Compound & Space group & System & experiment & Functional & Result \\
\hline
hexagonal TaRu$_3$ intermetallic & P6$_3$/mmc, no. 194 & - & - & HSE & N(E) within ~0.2 eV of E$_F$ 0.744 states/eV per atom \\
monoclinic Sr$_2$Cd$_4$AlInSi$_2$ & C2, no. 5 & in the Sr$_2$Zn$_4$AlInSi$_2$ lattice & - & HSE & computed E$_g$ 0.00 eV \\
rhombohedral potassium niobate & - & ε_[1-100] = -0.75%, uniaxial & unstrained KNbO3 (Amm2): electronic permittivity 4.69, refractive index 2.33 (at 633 nm) & GGA-PBEsol & softest optical mode frequency at q = 0 (negative if unstable) 69.89 1/cm; orientationally averaged electronic relative permittivity ε$_r$,∞ 5.541; direction-averaged n(0) 2.354 \\
SrMg2Bi2 & I4/mmm & - & - & MN12-SX & computed E$_g$^dir 0.931 eV \\